Task: estimate the r2SCAN result for an O atom (bonded to 3 In and 1 Ga; 3.69 Å from the defect) at interstitial H (charge +1; as a hydroxyl; nearest metals Zn at 2.4 Å, Zn at 2.5 Å, Zn at 2.6 Å, In at 2.7 Å and Zn at 2.9 Å) in InGaZnO4 in the amorphous state (remark: not checked against measurements; a learned potential made the glass; includes a lasting rearrangement of the glass; without the cell's charged background, about 0.2 eV higher per unit of positive charge; with the core hole its sign may differ).
Answer: ΔEB(O 1s, initial state) with respect to the pristine-film O average -0.18 eV and initial-state ΔBE(O 1s) vs. the same atom without the defect 0.03 eV